Task: estimate the LAK on r2SCAN geometries result for an O atom (bonded to 1 In, 2 Ga and 1 Zn; 3.04 Å from the defect) at interstitial H (charge +1; as a hydroxyl; nearest metals Ga at 2.4 Å, Ga at 2.4 Å, Zn at 2.4 Å, Ga at 2.7 Å and Zn at 2.9 Å) in amorphous In-Ga-Zn oxide (In:Ga:Zn = 1:2:1) (remark: such values missed their lab check; a learned potential made the glass).
Answer: ¹⁷O QCC (C_Q) -1.64 MHz